According to DFT (PBE), orthorhombic ordered InSe0.5S0.5 (Pmn2_1) (remark: without LO-TO splitting) has an ω_max(Γ) of 296 cm^-1.
At the PBE+D2 level, α-MgCl2 (R-3m) (+2.4% biaxial strain in the (0001) plane, other dimensions held) (remark: without LO-TO splitting) shows an ω_max(Γ) of 320 cm^-1.